Computed values

single W adatom on the Mo_0.75Sn_0.25 top layer of Mo(110)
functional: DFT (PBEsol)
remark: the same calculation in r2SCAN+rVV10 missed its lab check on metal adatoms; the added element's arrangement is assumed
adatom adsorption energy, E_ads = E(slab+atom) − E(slab) − E(atom): -6.524 eV

a single Ru adatom on Cu(100) with a quarter monolayer of Cl
functional: DFT (PBEsol)
remark: the same calculation in r2SCAN+rVV10 missed its lab check on metal adatoms; the added element's arrangement is assumed
adatom adsorption energy, E_ads = E(slab+atom) − E(slab) − E(atom): -4.920 eV

single ruthenium adatom on a pseudomorphic palladium monolayer on ruthenium (0001)
functional: RPBE
remark: the same calculation in r2SCAN+rVV10 missed its lab check on metal adatoms; the added element's arrangement is assumed
adatom adsorption energy, E_ads = E(slab+atom) − E(slab) − E(atom): -2.824 eV

single Cu adatom on the W_0.75Ta_0.25 top layer of W(110)
functional: RPBE
remark: the same calculation in r2SCAN+rVV10 missed its lab check on metal adatoms; the added element's arrangement is assumed
adatom adsorption energy, E_ads = E(slab+atom) − E(slab) − E(atom): -3.139 eV

isolated Cu adatom on Ta(110) under 3% biaxial tensile strain
functional: RPBE
remark: the same calculation in r2SCAN+rVV10 missed its lab check on metal adatoms
adatom adsorption energy, E_ads = E(slab+atom) − E(slab) − E(atom): -3.239 eV